{"compound": "Al3As2Sb", "space_group": "Imm2", "system": "(001) plane strained biaxially by +1%", "method": "HSE06@PBE", "calculated minimum direct energy gap [eV]": 1.715}
{"compound": "Cd2SnGeO6", "space_group": "R3", "system": "at 16 GPa", "method": "r2SCAN", "calculated minimum direct energy gap [eV]": 1.976}